compound; symmetry; functional; result
LiInPu₂Cl₈; No. 10; r²SCAN+rVV10; "b-axis hole mass m_h,b 6.9 mₑ; hole effective mass m_h* at 9° to the [101] axis 10 mₑ; hole effective mass m_h* at 10° to the [101̄] axis 14 mₑ"
Na₂TlAgBr₆; No. 146; r²SCAN+rVV10; "in-plane (ab) hole effective mass 2.0 mₑ; m_h* along c 1.3 mₑ"
Na3Bi2ScTe6; C2/m; r²SCAN+rVV10; "effective mass of holes at 5° to the a-axis 0.20 mₑ; b-axis hole mass m_h,b 0.79 mₑ; valence-band hole effective mass at an angle of 5° to the reciprocal axis c* 1.1 mₑ"
RbAg₂NbCl₈; No. 2; r²SCAN+rVV10; "hole effective mass m_h* at 22° to the [11̄1̄] axis 0.84 mₑ; hole effective mass m_h* at 2° to the [111̄] axis 3.6 mₑ; hole effective mass m_h* at 22° to the [11̄1] axis 9.3 mₑ"
orthorhombic YAlO₃; -; r2SCAN; "effective mass of holes in the a direction 1.8 mₑ; b-axis hole mass m_h,b 2.1 mₑ; m_h* along c 3.8 mₑ"
RbSr3Br7; C2/m; r²SCAN+rVV10; "effective hole mass m_h parallel to [101] 1.1 mₑ; b-axis hole mass m_h,b 7.7 mₑ; hole effective mass m_h* at 15° to the [101̄] axis 36 mₑ"
Ca2VO4Cl; Pbcm; r2SCAN; "b-axis hole mass m_h,b 0.76 mₑ; m_h* along c 26 mₑ"
MgMnCl₄; No. 166; r²SCAN+U+rVV10; in-plane (ab) hole effective mass 1.9 mₑ
Th(AsO₄)Cl; No. 12; r2SCAN; m_h* along c 0.61 mₑ
BaSr₈As₆; No. 148; r²SCAN+rVV10; "in-plane (ab) hole effective mass 1.8 mₑ; m_h* along c 0.20 mₑ"
C₂₆H₃₂B₂N₂P₂; No. 2; r²SCAN+rVV10; "effective hole mass at 21 degrees from the direction perpendicular to the a–c plane 9.9 mₑ; hole effective mass m_h* at 17° to the [101] axis 16 mₑ; hole effective mass m_h* at 19° to the [101̄] axis 24 mₑ"
FrLiMnSe2; I-4m2; r²SCAN+rVV10; "in-plane (ab) hole effective mass 1.5 mₑ; m_h* along c 0.97 mₑ"
RbPb₂PuCl₈; No. 47; r²SCAN+rVV10; effective mass of holes in the a direction 3.3 mₑ
EuBi₂O₄I; No. 123; r2SCAN; "in-plane (ab) hole effective mass 0.66 mₑ; m_h* along c 7.2 mₑ"
La₃Ti₂TaO₁₁; No. 26; r2SCAN; "effective mass of holes in the a direction 1.7 mₑ; m_h* along c 16 mₑ; b-axis hole mass m_h,b 46 mₑ"
LiPuBr₅; No. 15; r²SCAN+rVV10; "effective mass of holes at 13° to the a-axis 2.0 mₑ; b-axis hole mass m_h,b 5.2 mₑ; valence-band hole effective mass at an angle of 13° to the reciprocal axis c* 21 mₑ"